DFT results

crystal & space group & functional & incompressibility [GPa] \\
\hline
orthorhombic MgSe2 & Pnnm & r2SCAN+rVV10 & 56 \\
RbCaI3 & Pnma & r2SCAN+rVV10 & 16 \\
orthorhombic Cu3K5O4 & Cmcm & r2SCAN+U & 31 \\
rhombohedral AlHf6N3O9 & R3 & r2SCAN & 226 \\
NaScB4 & P6/mmm & r2SCAN & 121 \\
foordite tin niobate & - & r2SCAN & 112 \\
Ac4Si3 & I-43d & r2SCAN & 45 \\
Th2SnN2 & I4/mmm & r2SCAN+rVV10 & 62 \\
cubic Ca3Cl3Ge & Pm-3m & PBEsol & 37 \\
monoclinic In3Li2NaS3Se3 & Cm & r2SCAN+rVV10 & 50 \\
Mo(SO4)S & P4/nmm & r2SCAN+U & 93 \\
GdTiMoO6 & P21/c & r2SCAN+U & 176 \\